Q: What does DFT (r2SCAN) give for orthorhombic AuSi (space group Cmcm)?
A: The blueshift of the highest-frequency Raman-active mode under 1% linear compression is 15.2 cm⁻¹.

Q: What does DFT (r2SCAN) give for tetragonal BaZn2Ge2 (space group I4/mmm)?
A: The blueshift of the highest-frequency Raman-active mode under 1% linear compression is 12.2 cm⁻¹.

Task: estimate the DFT (r2SCAN) result for Y2Ni4AlSi3 (space group P-4m2).
Answer: blueshift of the highest-frequency Raman-active mode under 1% linear compression 21.3 cm⁻¹

Task: estimate the DFT (r2SCAN) result for tetragonal La2Ni4ZnSi3 (space group P-4m2).
Answer: blueshift of the highest-frequency Raman-active mode under 1% linear compression 16.5 cm⁻¹

Q: What does DFT (r2SCAN) give for PtGe2 (space group Pnnm)?
A: The blueshift of the highest-frequency Raman-active mode under 1% linear compression is 14.5 cm⁻¹.

Q: What does DFT (r2SCAN) give for orthorhombic La3Pd4Ge4 (space group Immm)?
A: The blueshift of the highest-frequency Raman-active mode under 1% linear compression is 11.4 cm⁻¹.

Q: What does DFT (r2SCAN) give for orthorhombic Er3Cu4Ge4 (space group Immm)?
A: The blueshift of the highest-frequency Raman-active mode under 1% linear compression is 11.1 cm⁻¹.

Task: estimate the DFT (r2SCAN) result for MnP-type platinum monogermanide.
Answer: blueshift of the highest-frequency Raman-active mode under 1% linear compression 9.36 cm⁻¹

Q: What does r2SCAN+rVV10 give for monoclinic Cu2HgSiTe3S (space group Cm)?
A: The blueshift of the highest-frequency Raman-active mode under 1% linear compression is 12.9 cm⁻¹.

Task: estimate the r2SCAN+rVV10 result for tetragonal Ag2BeSiTe4 (space group I-4).
Answer: blueshift of the highest-frequency Raman-active mode under 1% linear compression 23.2 cm⁻¹

Task: estimate the DFT (r2SCAN) result for orthorhombic HfNiGe (space group Pnma).
Answer: blueshift of the highest-frequency Raman-active mode under 1% linear compression 15.3 cm⁻¹

Q: What does DFT (r2SCAN) give for SmPtGe (space group Pnma)?
A: The blueshift of the highest-frequency Raman-active mode under 1% linear compression is 10.2 cm⁻¹.

Task: estimate the DFT (r2SCAN) result for tetragonal CeOs2Si2 (space group I4/mmm).
Answer: blueshift of the highest-frequency Raman-active mode under 1% linear compression 9.70 cm⁻¹

Q: What does DFT (r2SCAN) give for tetragonal YCo4Ge6 (space group I-42m)?
A: The blueshift of the highest-frequency Raman-active mode under 1% linear compression is 21.4 cm⁻¹.

Q: What does DFT (r2SCAN) give for monoclinic Sc2GeTe4 (space group C2/m)?
A: The blueshift of the highest-frequency Raman-active mode under 1% linear compression is 6.18 cm⁻¹.